We ran HSE on TlNa$_4$Cl$_5$ in #71 and found that its theoretical min. direct gap is 4.038 eV, its shear modulus (VRH average) is 11.55 GPa, its VRH Young's modulus is 29.56 GPa, its Voigt-Reuss-Hill Poisson ratio ν$_{VRH}$ is 0.280, its longitudinal acoustic velocity (polycrystalline average) is 3.489 km/s and its polycrystalline transverse sound velocity is 1.930 km/s.
When aluminum oxybromide in #59 is calculated with rev-vdW-DF2 (remark: doubtful), the harmonic average of the effective mass of holes over crystal directions is 1.080 m_0.